DFT results

## L21 ScAu2In, (110) surface, 4.7-Å-thick slab
r2SCAN results
density of states within about 0.2 eV of the Fermi energy: 0.649 states/eV per atom